Calculated properties

Task: estimate the r2SCAN+rVV10//rev-vdW-DF2 result for NH2NH adsorbed on Ru(0001) precovered with 1.3 hfac per nm² (1.59 nm² cell, hfac: hexafluoroacetylacetonate) (remark: the same calculation in rev-vdW-DF2 missed its lab check on clean surfaces).
Answer: E_f (vs. NH3(g), H2(g)) -0.36 eV

Q: What does r2SCAN give for O_i in a-Ga-Zn-O (Ga:Zn = 5:1) (relative to (1/2)O2 with EF at the CB minimum, site whose relaxed q = 0 state is a peroxy group, bonds in Å: first O to Ga 1.98 and Zn 2.02, second O to Ga 1.89 and Zn 2.06) (remark: a learned potential made the glass; not checked against measurements, and a related check on crystals missed; one site in one model; includes a lasting rearrangement of the glass)?
A: The ΔEf (charge 0) is 0.80 eV.

Task: estimate the rev-vdW-DF2 result for Al(acac)I adsorbed on Al-terminated Ni2Al3(10-11) (acac: acetylacetonate) (remark: this method missed its lab check).
Answer: reaction energy of formation from solid aluminum and the gases CH4, H2O, HI and H2 0.09 eV

Q: What does r2SCAN+rVV10//rev-vdW-DF2 give for N(CH3)2 adsorbed on Mo/Si-terminated tetragonal MoSi2(110) (remark: the same calculation in rev-vdW-DF2 missed its lab check)?
A: The formation energy E_f with respect to gaseous CH4, NH3 and H2 is 1.37 eV.

Q: What does optB88-vdW//rev-vdW-DF2 give for CH2* on CH2CHCH2-precovered Mo(110), 2.7 CH2CHCH2 nm⁻² (simulation cell of 1.12 nm² in the surface plane) (remark: the same calculation in rev-vdW-DF2 missed its lab check on clean surfaces)?
A: The E_f (vs. CH4(g), H2(g)) is 0.22 eV and the change in adsorption energy relative to the clean surface (positive = weaker binding) is -0.08 eV.

Task: estimate the rev-vdW-DF2 result for SiH3SiH2 adsorbed on the mixed cobalt/silicon-terminated (100) face of CoSi already covered with 3.4 CH2CHCH2 species per square nanometer (simulation cell of 1.17 nm² in the surface plane) (remark: this method missed its lab check on clean surfaces; the layer rearranges into a higher form than its reference, and a lower one may exist).
Answer: E_f (vs. SiH4(g), H2(g)) -1.32 eV and change in adsorption energy relative to the clean surface (positive = weaker binding) 1.11 eV

Task: estimate the optB88-vdW//rev-vdW-DF2 result for COOH on Al/Cu-terminated θ-CuAl2(101) (remark: the same calculation in rev-vdW-DF2 missed its lab check).
Answer: formation energy E_f with respect to gaseous H2O, CH4 and H2 1.21 eV

Q: What does r2SCAN give for interstitial H near the interface between nitrided SiO2 and the polar faces of 4H-SiC (0.2 Å into the amorphous SiO2 from interface 2, the C face, (000-1), of 4H-SiC against nitrided SiO2, bonded to 1 N at charge +1, bonded to 1 C at charge -1, Fermi level at the VBM of 4H-SiC, against H2 molecules) (remark: one site in one model; not checked against measurements)?
A: The ΔEf, charge state +1 is -1.16 eV.

Q: What does r2SCAN give for interstitial O in amorphous In-Zn oxide (In:Zn = 2:1) (mean over sites, Fermi level at the conduction band minimum, against ½O2) (remark: a learned potential made the glass; not checked against measurements, and a related check on crystals missed)?
A: The ΔEf (charge -2) is -0.39 eV.

Q: What does optB88-vdW//rev-vdW-DF2 give for PCH3* on Al/Cu-terminated η2-CuAl(001), Miller indices in the b < c < a setting (remark: the same calculation in rev-vdW-DF2 missed its lab check)?
A: The formation energy E_f with respect to gaseous CH4, PH3 and H2 is -0.75 eV.

Q: What does rev-vdW-DF2 give for adsorbed CHCCHCHCC on Rh(100) (remark: this method missed its lab check)?
A: The E_f (vs. CH4(g), H2(g)) is 5.33 eV.

Task: estimate the HISS result for N on O's site near the interface of SiO2 on the polar faces of Al0.25Ga0.75N (5.5 Å into the amorphous SiO2 from interface 2, the N face, (000-1), of Al0.25Ga0.75N against SiO2, at a site bonded to 2 Si, Fermi level at the VBM of Al0.25Ga0.75N, against N2 molecules and O2 molecules) (remark: one site in one model; not converged with the cell's size; not checked against measurements).
Answer: ΔEf, charge state +2 1.06 eV

Task: estimate the r2SCAN result for a neutral missing nickel atom in cubic trinickel silicide in Pm-3m (remark: not checked against measurements).
Answer: defect formation energy with the Ni chemical potential set to bulk Ni 1.57 eV

Q: What does HSE06 give for V_O defect in amorphous In-Sn oxide, In/Sn = 9/1 (site-averaged (8 sites, 4 In per O site), EF = CBM, vs ½O2) (remark: a learned potential made the glass; not checked against measurements)?
A: The ΔEf (charge +2) is 1.66 eV.

Task: estimate the RPBE//rev-vdW-DF2 result for OH adsorbed on the Ir(211) surface precovered with 9.1 × 10^14 O atoms/cm² (simulation cell of 1.09 nm² in the surface plane) (remark: the same calculation in rev-vdW-DF2 missed its lab check on clean surfaces; the layer rearranges into a higher form than its reference, and a lower one may exist; the layer has a lower arrangement that the search missed; the search may have missed a lower arrangement of the layer).
Answer: E_f (vs. H2O(g), H2(g)) 0.70 eV and change in adsorption energy relative to the clean surface (positive = weaker binding) 0.99 eV

Q: What does HSE06 give for a Si vacancy near the interface of pseudomorphic Si on Si0.75Ge0.25(001) (2.0 Å into the Si from interface 1, at a site bonded to 4 Si, Fermi level at the VBM of Si0.75Ge0.25, against Si) (remark: one site in one model; a nearby site is lower; a lower state of another sort isn't counted; not checked against measurements)?
A: The ΔEf, charge state +2 is 4.42 eV, the ΔEf, charge state +1 is 4.22 eV, the ΔEf, charge state 0 is 4.15 eV and the ΔEf, charge state -1 is 4.66 eV.

Q: What does r2SCAN give for a missing O atom near the interface of SiO2 on a relaxed Si0.25Ge0.75(001) substrate (in a-SiO2, 5.4 Å from interface 1, site bonded to 2 Si, EF at the Si0.25Ge0.75 VBM, referenced to molecular O2) (remark: one site in one model; not checked against measurements)?
A: The ΔEf, charge state 0 is 5.82 eV.

Q: What does r2SCAN+rVV10//rev-vdW-DF2 give for Cp adsorbed on Ni/Si-terminated NiSi(111) precovered with 10.4 O per nm² (1.16 nm² cell) (remark: the same calculation in rev-vdW-DF2 missed its lab check on clean surfaces; the layer has a lower arrangement that the search missed; the search may have missed a lower arrangement of the layer; may include a further rebuilding of the surface)?
A: The E_f (vs. CH4(g), H2(g)) is 6.07 eV and the change in adsorption energy relative to the clean surface (positive = weaker binding) is 1.32 eV.

Task: estimate the HISS result for interstitial O atom in the vicinity of the a-HfO2/a-Al2O3 interface (a-HfO2, 3.1 Å from interface 1, neighbours 2 Hf + 1 O at q = +2, 3 Hf at q = -2, EF = VBM of a-HfO2, μ from the O2 molecule) (remark: one site in one model; not converged with the cell's size; not checked against measurements).
Answer: ΔEf, charge state +2 -1.76 eV

Q: What does DD-PBE0 give for F on O's site in amorphous Ga-Zn oxide (Ga:Zn = 2:1) (at an O site originally bonded to Ga at 1.84 Å, Ga at 1.88 Å, Zn at 1.96 Å, Fermi level at the conduction band minimum, against ½F2 and ½O2) (remark: a learned potential made the glass; not checked against measurements; one site in one model)?
A: The ΔEf (charge -1) is 0.02 eV.

Q: What does rev-vdW-DF2 give for PH* on Al/Ru-terminated RuAl(110) (remark: this method missed its lab check)?
A: The E_f (vs. PH3(g), H2(g)) is -1.77 eV.

Q: What does HISS give for As-site Ga near the Al2O3/GaAs(001) interface with arsenic-terminated GaAs (3.4 Å into the GaAs from interface 2, the lower As-terminated (001) face of GaAs against Al2O3, at a site bonded to 4 Ga, Fermi level at the VBM of GaAs, against α-Ga and grey As) (remark: one site in one model; not converged with the cell's size; a hybrid's energy for a metal is a doubtful reference; not checked against measurements)?
A: The ΔEf, charge state 0 is 2.34 eV.

Q: What does HSE06+D3(BJ) give for a vacant O site near the amorphous HfO2/monolayer WSe2 interface (a-HfO2, distance to interface 1: 2.0 Å, site coordination: 3 Hf, EF = E_VBM(ML WSe2), reference: O2 molecule) (remark: one site in one model; not checked against measurements)?
A: The ΔEf, charge state +1 is 5.10 eV and the ΔEf, charge state 0 is 6.70 eV.

Task: estimate the HISS result for interstitial O atom in the vicinity of the a-HfO2/a-In2O3 interface (a-In2O3, 5.0 Å from interface 2, neighbours 2 In + 1 O at q = +2, 3 In at q = -2, EF = VBM of a-In2O3, μ from the O2 molecule) (remark: one site in one model; the defect moves or rebonds away from this site; its depth differs with its charge; not checked against measurements).
Answer: ΔEf, charge state +1 -0.92 eV

Task: estimate the HISS result for H interstitial in the interfacial region of HfO2 on In-terminated (001) InAs (6.2 Å into the InAs from interface 1, the upper cation-terminated (001) face of InAs against HfO2, bonded to 1 As at charge +1, bonded to 1 In at charge -1, Fermi level at the VBM of InAs, against H2 molecules) (remark: one site in one model; not checked against measurements).
Answer: ΔEf, charge state +1 0.32 eV and ΔEf, charge state 0 1.73 eV

Q: What does HSE06 give for a near-interface H interstitial at HfO2 on GaN(0001) (0.1 Å into the GaN from interface 2, the N face, (000-1), of GaN against HfO2, bonded to 1 N at charge +1, bonded to 3 Hf at charge -1, Fermi level at the VBM of GaN, against H2 molecules) (remark: one site in one model; includes a wider rearrangement of the stack; not converged with the cell's size; not checked against measurements)?
A: The ΔEf, charge state -1 is 2.18 eV.